First-principles data

Ge<sub>4</sub>SSe<sub>2</sub>Te [#6] | r2SCAN+rVV10 | volume 24 Å³ per atom